r²SCAN predicts that an O atom (bonded to 1 In and 2 Ga at 1.83 to 2.23 Å) in low-density a-InGaZnO4 (ρ = 5.53 g/cm³) (non-defective cell, melt-quench realization 8) (remark: such values missed their lab check; a learned potential made the glass) has a ¹⁷O QCC (C_Q) of 5.66 MHz and a quadrupole asymmetry parameter η of 0.43.